Task: estimate the r2SCAN meta-GGA result for cubic Li$_2$CuSn in F$\bar{4}$3m.
Answer: r2SCAN resistivity of a square wire of width 8 nm at 300 K 19.5 uOhm cm

Q: What does DFT-LDA give for Zr2PCl2 in R-3m?
A: The ρ is 4.66 g/cm³ and the N(E$_F$) is 0.26 per eV per atom.

Q: What does r2SCAN meta-GGA give for orthorhombic YRhB$_2$ in Pnma?
A: The formation energy from the elements is -0.8 eV atom⁻¹.

Q: What does r2SCAN+rVV10, averaged at 300 K give for rhombohedral PtO$_2$ in R$\bar{3}$m?
A: The direction-averaged hole mass is 3.188 m_0.